Crystal	Functional	Remark	Binding energy at the most stable site (relative to the free atom, positive if bound) [eV]	Energy relative to ½ Br2, at its deepest site [eV]	Energy relative to an adatom on the pristine sheet, at its deepest site [eV]
one Br atom on freestanding graphene bearing a divacancy whose 4 pore-rim carbon atoms have been exchanged for N	HSE06-D3(BJ) on r²SCAN+rVV10 geometries	barely checked against measurements	0.54	0.61	0.04